r2SCAN+rVV10 predicts that Fm-3m KI(100) on I4/mmm KAgO(211) has an ideal work of separation (W_sep) of 0.193 J m⁻², a shortest nearest-neighbor distance across the interface of 2.53 Å and an interfacial dipole of 0.786 eV.

r2SCAN+rVV10 predicts that orthorhombic Y3Ge5(001)/trigonal tantalum hemicarbide (0001) has an ideal work of separation (W_sep) of 3.77 J m⁻², a shortest nearest-neighbor distance across the interface of 2.52 Å and a V_CPD of -0.626 eV.

r2SCAN+rVV10 predicts that orthorhombic chrome carbide (001)/cubic carbon(100) has a shortest nearest-neighbor distance across the interface of 1.49 Å.

r2SCAN+rVV10 with HSE06 band edges gives Ccce AuSn4(010) on P63/mmc BN(0001), fit 2 (remark: this method failed a lab check: a barrier's change between two metals on one substrate) an n-type barrier height of 2.68 eV and a p-type barrier height of 2.83 eV.

r2SCAN meta-GGA predicts that HfTa3Ti2 (space group P3m1, No. 156) has a V/N of 18.6 Å^3/atom.

r2SCAN+rVV10 gives tetragonal tantalum arsenide (101)/cubic boron arsenide (111)B, fit 3 (remark: this method failed a lab check: work of separation) an ideal work of separation (W_sep) of 2.17 J m⁻².

r2SCAN+rVV10 predicts that hexagonal tantalum disulfide (0001)/hexagonal Ti2InN(0001), fit 3 has an ideal work of separation (W_sep) of 3.43 J m⁻², a shortest nearest-neighbor distance across the interface of 2.34 Å and a V_CPD of 1.15 eV.

r2SCAN+rVV10 with HSE06 band edges predicts that a film of hexagonal gallium nitride (11-20) on orthorhombic molybdenum trioxide (100) has an Ev(GaN) - Ev(MoO3) of 2.33 eV and an Ec(GaN) - Ec(MoO3) of 2.32 eV.